Computed values

| compound | space group | system | method | result |
|---|---|---|---|---|
| FeScGaAlN4 | Cm, No. 8 | - | r²SCAN | mean atomic volume 11.1 Å^3/atom |
| BaAu2GeS4 | Pban, No. 50 | - | r²SCAN | calculated energy band gap 1.88 eV |
| Ti2O3 | Immm | - | HSE | calculated minimum vertical gap between the valence and conduction bands 1.11 eV |
| Nb3F2 | C2/m, No. 12 | non-spin-polarized | r²SCAN | mean atomic volume 15.1 Å^3/atom |